First-principles data

crystal  space group  system  theory  calculated direct band gap [eV]
SnTi2SSe5  P3m1  -  HSE06+D3(BJ)  0.616
Al4CdSb4Se  R3m  ε_[11-20] = -2.4%, uniaxial  TASK  1.788
C10H12O8  P-1  4 GPa  HSE06+D3  4.514
CuGaTeS  Cc  +2% biaxial strain in the (001) plane  GLLB-SC  1.332
CaBPO5  P3121  -  HSE  7.401
C3HClS3  P21/c  -  HSE06+D3(BJ)  3.107
Na4ZnAs2  R-3m  -  HSE  1.359
C7H11NO5  P-1  ε_[010] = +1%, uniaxial  vdW-DF3-opt2  2.756